DFT results

compound  symmetry  system  functional  result
Co2Ni3Cu  P-3m1  -  r²SCAN  density of states within about 0.4 eV of the Fermi energy 0.950 states/eV per atom; spin polarization ratio near the Fermi energy -69.18 %; largest local spin magnetic moment μ_spin 1.988 μB
Pb2SnS3  Pmmn  (010) surface, 18.6 Å film  HISS  calculated minimum direct band gap 1.910 eV
Hg1 Te6 Zn5  No. 157  -  GGA-PBEsol  effective mass of electrons 0.07 m_0
Fe1 Zr3  No. 123  (110) slab, slab thickness = 4.5 Å  GGA-PBEsol  work function Φ 3.8 eV
Ag1 Ti2  No. 139  -  DFT-LDA  density of states within about 0.4 eV of the Fermi energy 0.846 states/eV per atom
Zr5AlSb3  P63/mcm  neutral Al vacancy, 36-atom cell  r²SCAN  avg. 1NN radial relaxation around the defect (+ outward, − inward) -0.039 Å; largest displacement magnitude among host-lattice atoms 0.062 Å
Mo3 S6 Se2 Ta1  No. 187  I-on-Se substitution (ISe), 1 of 8 replaced  PBEsol+DMFT  maximum long-time d-shell magnetic moment in the paramagnetic phase 0.048 μB; highest instantaneous on-site magnetic moment of the d electrons 1.741 μB
IrRhZn4Si2  -  (11-20) film, about 8 Å thick, with Pt for the outermost Ir  r²SCAN  density of states within about 0.2 eV of the Fermi energy 0.193 states/eV per atom